According to r2SCAN, tetragonal AuCaGa6 (P4/mmm) (+1.5% biaxial strain in the (001) plane) has a strain along the (001) plane normal of -1.794 %.
According to r2SCAN, tetragonal Hf2RuTi (P4/mmm) (+1.5% biaxial strain in the (001) plane) has a strain along the (001) plane normal of -1.571 %.